{"formula": "Si(100)-(2×1):F with F–Si–Si–F dimers", "case": "C atom (in C7H5CoO2; bonded to H, 2 C and Co; one of 5 alike) of reacted CoCp(CO)2 (inserted into a surface Si-Si bond), adsorbate coverage of 0.85 per nm²", "xc": "PBEsol ΔSCF on r2SCAN+rVV10 geometries", "remark": "not checked against measurements; other products may be lower", "core-level C 1s binding-energy shift (relative to C bonded to H, 2 C and Co in gaseous CoCp(CO)2) [eV]": -0.41}